{"compound": "regular Hf–O bond near the a-HfO2/a-SiO2 interface (model 2)", "system": "0.9 Å into the amorphous HfO2 from interface 1, total charge 0, reaction: among the atoms of Hf-O + H2, a step that breaks Hf-O and H-H and forms Hf-O, Hf-H, Hf-O and O-H", "method": "HSE06", "remark": "one path at one site in one model; a more direct path may be much lower; may include a change elsewhere in the stack; not checked against measurements", "ETS relative to neutral site + H2(g) [eV]": 1.83}
{"compound": "an O vacancy near the interface of amorphous SiO2 on amorphous InGaZnO4 (model 2)", "system": "6.4 Å into the amorphous InGaZnO4 from interface 2, total charge 0, reaction: the O vacancy + H2 → 2 H on its cations", "method": "RPBE", "remark": "one path at one site in one model; HSE06 and r2SCAN have different tops; not checked against measurements", "ETS relative to neutral site + H2(g) [eV]": 2.20}
{"compound": "O-vacancy defect near the interface between SiO2 and GaN(1-100)", "system": "0.7 Å into the amorphous SiO2 from interface 1, total charge 0, reaction: the O vacancy + H2 → 2 H on its cations", "method": "r²SCAN", "remark": "one path at one site in one model; an end point may not be fully relaxed; more than one step, with one saddle converged; not checked against measurements", "ETS relative to neutral site + H2(g) [eV]": 1.96}
{"compound": "near-interface V_O for SiO2 on the polar c-plane faces of 4H-SiC", "system": "1.2 Å into the amorphous SiO2 from interface 2, the C face, (000-1), of 4H-SiC against SiO2, total charge 0, reaction: among the atoms of Si-Si + H2, a step that breaks H-H and forms Si-H and Si-H", "method": "r²SCAN", "remark": "one path at one site in one model; a more direct path may be much lower; not checked against measurements", "ETS relative to neutral site + H2(g) [eV]": 0.80}